elemental ruthenium [P6₃/mmc], periodically ordered alloy containing 1 Ta_Ru per 16 Ru lattice sites, neutral Ru15Ta cell of symmetry P-6m2, in tension along [0001], other stresses relaxed
functional: r2SCAN meta-GGA
remark: run without spin, though a magnetic state lies lower at the highest stress
transverse strain along [21̄1̄0] at 11.2% tensile strain: -2.0 %
transverse strain along [21̄1̄0] at 12.5% tensile strain: -2.3 %
transverse strain along [21̄1̄0] at 15% tensile strain: -2.8 %

cubic magnesium aluminium oxide [Fd3̄m], spinel structure, in tension along [110], other stresses relaxed
functional: r2SCAN meta-GGA
transverse strain ε_⊥ orthogonal to [001] and the load under an applied tensile strain of 15%: 1.2 %

BAs [F-43m], in compression along [111], other stresses relaxed
functional: r2SCAN meta-GGA
transverse strain along [11̄0] at 23.1% compressive strain: 5.7 %
transverse strain along [11̄0] at 23.6% compressive strain: 6.1 %
transverse strain along [11̄0] at 24% compressive strain: 6.5 %
transverse strain along [11̄0] at 24.5% compressive strain: 6.9 %
transverse strain along [11̄0] at 25% compressive strain: 7.4 %
transverse strain along [11̄0] at 26% compressive strain: 9.0 %

cubic aluminium arsenide [F4̄3m], under a constant hydrostatic pressure of 8 GPa, in tension along [100], other stresses relaxed, stress and strain counted from the hydrostatic state
functional: r2SCAN meta-GGA
transverse strain ε_⊥ orthogonal to [010] and the load under an applied tensile strain of 15%: -4.6 %
transverse strain ε_⊥ orthogonal to [010] and the load under an applied tensile strain of 17.5%: -5.1 %
transverse strain ε_⊥ orthogonal to [010] and the load under an applied tensile strain of 20%: -5.6 %

molybdenum [Im3̄m], periodically ordered alloy containing 1 Ir_Mo per 16 Mo lattice sites, neutral Mo15Ir cell of symmetry Pm-3m, in tension along [100], other stresses relaxed
functional: r2SCAN meta-GGA
transverse strain ε_⊥ orthogonal to [010] and the load under an applied tensile strain of 12.5%: -3.7 %
transverse strain ε_⊥ orthogonal to [010] and the load under an applied tensile strain of 13.8%: -4.2 %
transverse strain ε_⊥ orthogonal to [010] and the load under an applied tensile strain of 15%: -4.8 %

cubic beryllium selenide [F4̄3m], in tension along [111], other stresses relaxed
functional: r2SCAN meta-GGA
transverse strain along [11̄0] at 13.8% tensile strain: -1.3 %
transverse strain along [11̄0] at 15% tensile strain: -1.3 %

cubic zirconium(III) nitride [Fm3̄m], in compression along [100], other stresses relaxed
functional: r2SCAN meta-GGA
transverse strain along [010] at 0.8% compressive strain: 0.1 %
transverse strain along [010] at 2% compressive strain: 0.4 %
transverse strain along [010] at 4% compressive strain: 0.8 %
transverse strain along [010] at 6% compressive strain: 1.2 %
transverse strain along [010] at 8% compressive strain: 1.6 %
transverse strain along [010] at 10% compressive strain: 2.2 %

copper [Fm3̄m], periodically ordered alloy containing 1 Te_Cu per 16 Cu lattice sites, neutral Cu15Te cell of symmetry Im-3m, in tension along [110], other stresses relaxed
functional: r2SCAN meta-GGA
transverse strain along [001] at 10% tensile strain: -10.3 %

W [Im-3m], ordered alloy with La on 1 of 16 W sites, neutral W15La cell of symmetry Pm-3m, in tension along [100], other stresses relaxed
functional: r2SCAN meta-GGA
transverse strain ε_⊥ orthogonal to [010] and the load under an applied tensile strain of 1%: -0.3 %
transverse strain ε_⊥ orthogonal to [010] and the load under an applied tensile strain of 2.5%: -0.6 %
transverse strain ε_⊥ orthogonal to [010] and the load under an applied tensile strain of 5%: -1.3 %
transverse strain ε_⊥ orthogonal to [010] and the load under an applied tensile strain of 7.5%: -1.9 %
transverse strain ε_⊥ orthogonal to [010] and the load under an applied tensile strain of 10%: -2.6 %
transverse strain ε_⊥ orthogonal to [010] and the load under an applied tensile strain of 12.5%: -3.4 %

GeTe [R3m], polar rhombohedral structure, in tension along [10-1-1], other stresses relaxed
functional: r2SCAN meta-GGA
transverse strain ε_⊥ orthogonal to [1̄21̄0] and the load under an applied tensile strain of 7.5%: -1.0 %
transverse strain ε_⊥ orthogonal to [1̄21̄0] and the load under an applied tensile strain of 8.8%: -1.1 %
transverse strain ε_⊥ orthogonal to [1̄21̄0] and the load under an applied tensile strain of 10%: -1.2 %
transverse strain ε_⊥ orthogonal to [1̄21̄0] and the load under an applied tensile strain of 12.5%: -1.3 %

hexagonal tungsten(IV) selenide [P6₃/mmc], 2H polytype, in tension along [10-10], other stresses relaxed
functional: r2SCAN+rVV10
transverse strain ε_⊥ orthogonal to [1̄21̄0] and the load under an applied tensile strain of 15%: -2.8 %
transverse strain ε_⊥ orthogonal to [1̄21̄0] and the load under an applied tensile strain of 17.5%: -3.2 %
transverse strain ε_⊥ orthogonal to [1̄21̄0] and the load under an applied tensile strain of 20%: -3.5 %
transverse strain ε_⊥ orthogonal to [1̄21̄0] and the load under an applied tensile strain of 22.5%: -3.9 %
transverse strain ε_⊥ orthogonal to [1̄21̄0] and the load under an applied tensile strain of 25%: -4.4 %
transverse strain ε_⊥ orthogonal to [1̄21̄0] and the load under an applied tensile strain of 27.5%: -4.7 %

tetragonal niobium trialuminide [I4/mmm], D022 structure, under a constant hydrostatic pressure of 4 GPa, in tension along [001], other stresses relaxed, stress and strain counted from the hydrostatic state
functional: r2SCAN meta-GGA
remark: past the first instability in r2SCAN
transverse strain ε_⊥ orthogonal to [100] and the load under an applied tensile strain of 32.5%: -2.2 %